| crystal | system | theory | remark | net Bader charge on the adsorbate [e] | vacuum level shift on adsorption [eV] |
|---|---|---|---|---|---|
| AlMe2Cl adsorbed on amorphous HfO2 with 6.7 OH per nm² | coverage 0.84 per nm², intact | r2SCAN+rVV10 | one small patch, and a learned potential made the glass | 0.02 | 0.86 |